4H-SiC (P6$_3$mc, No. 186), Si$_\text{C}$ defect, 4H polytype, charge +1, spin 1/2, on the quasi-cubic site of C, about C1 symmetry, nucleus: Si with 3 C at 1.87 to 1.88 Å and 1 Si at 2.16 Å, 2.16 Å from the atom with the most spin by PBEsol on HSE06 geometries -> integrated spin magnetization in the atom's Voronoi volume 0.003 electrons
monoclinic HfO$_2$, Ni$_\text{i}$ defect, charge -1, spin 1/2, about C1 symmetry, nucleus: Hf with 7 O at 2.10 to 2.26 Å and 1 Ni at 2.71 Å, 2.71 Å from the atom with the most spin by PBEsol on HSE06 geometries (remark: this charge is never the stable one) -> integrated spin magnetization in the atom's Voronoi volume 0.038 electrons
β-Si$_3$N$_4$, nearest-neighbor V$_\text{Si}$–O$_\text{i}$ pair, charge +3, spin 1/2, about C1 symmetry, nucleus: Si with 4 N at 1.72 to 1.83 Å, 2.74 Å from the atom with the most spin by DD-PBE0 on HSE06 geometries -> integrated spin magnetization in the atom's Voronoi volume 0.011 electrons
α-quartz SiO2 (P3221), Al on Si's site next to N on O's site, charge +1, spin 1/2, about C1 symmetry, nucleus: Si with 3 O at 1.59 to 1.63 Å and 1 N at 1.82 Å, 1.82 Å from the atom with the most spin by PBEsol on HSE06 geometries -> integrated spin magnetization in the atom's Voronoi volume 0.010 electrons
diamond cubic Si (Fd$\bar{3}$m, No. 227), nearest-neighbor Au$_\text{Si}$–H$_\text{i}$ pair, charge +1, spin 1/2, about C1 symmetry, nucleus: Si with 3 Si at 2.32 to 2.39 Å and 1 Au at 2.36 Å, 4.01 Å from the atom with the most spin by DD-PBE0 on HSE06 geometries -> integrated spin magnetization in the atom's Voronoi volume 0.055 electrons
zinc-blende SiGe (F-43m), Cu on Si's site, an ordered alloy, charge -2, spin 1/2, about Cs symmetry, nucleus: Ge with 1 Cu at 2.36 Å and 3 Si at 2.38 to 2.41 Å, with the most spin by DD-PBE0 on HSE06 geometries -> integrated spin magnetization in the atom's Voronoi volume 0.168 electrons
zinc-blende GaP (F-43m), interstitial Ga, charge 0, spin 1/2, about Cs symmetry, nucleus: Ga with 4 P at 2.33 to 2.38 Å, 2.93 Å from the atom with the most spin by PBEsol on HSE06 geometries (remark: this charge is never the stable one; the state is in doubt) -> integrated spin magnetization in the atom's Voronoi volume 0.021 electrons
monoclinic ordered Hf$_{0.5}$Zr$_{0.5}$O$_2$ (Pc, No. 7), Cu$_\text{Hf}$ defect, polar orthorhombic phase, Hf and Zr in alternate (001) planes, charge +2, spin 3/2, about C1 symmetry, nucleus: Hf with 7 O at 2.04 to 2.21 Å, 3.64 Å from the atom with the most spin by PBEsol on HSE06 geometries (remark: a lower, rearranged state exists) -> integrated spin magnetization in the atom's Voronoi volume -0.013 electrons
zircon-type HfSiO$_4$, Al$_\text{Si}$ defect, charge +1, spin 1, about C2 symmetry, nucleus: Hf with 8 O at 2.05 to 2.29 Å, 2.19 Å from the atom with the most spin, mean of 2 alike by HSE06 (remark: a lower, rearranged state exists) -> integrated spin magnetization in the atom's Voronoi volume -0.010 electrons, p-projected spin magnetization within the atom's PAW sphere -0.001 electrons, N$_d$↑ − N$_d$↓ in the atom's PAW sphere -0.010 electrons
cubic Y$_2$O$_3$, V$_\text{Y}$ defect, charge +2, spin 3/2, on the Y site with 6 O at a mean 2.28 Å, about C2 symmetry, nucleus: Y with 6 O at 2.23 to 2.32 Å, 2.28 Å from the atom with the most spin, mean of 2 alike by DD-PBE0 on HSE06 geometries (remark: the state is in doubt; the ground state is unsure) -> integrated spin magnetization in the atom's Voronoi volume -0.002 electrons